HSE06 predicts that an O vacancy with added H and OH near the interface of nitrided SiO2 on the polar faces of 4H-SiC (depth 0.9 Å in the nitrided amorphous SiO2 from interface 1 with the Si-face (0001) 4H-SiC) (remark: one site in one model; a metastable level; a lower structure may be missing; its rebonding leaves an atom further out short of a bond; the defect moves or rebonds away from this site; this method missed its lab check) has a +2/+1 trap level above the valence band edge of 4H-SiC of 2.46 eV.